Calculated properties

At the r2SCAN+rVV10 level, BF3 adsorbate on a substrate-free MoS2 monolayer (molecularly adsorbed at 0.72 per nm²) shows a Bader net charge on the adsorbed molecule or its fragments of -0.04 e and an E_vac(after adsorption) − E_vac(before adsorption) of 0.07 eV.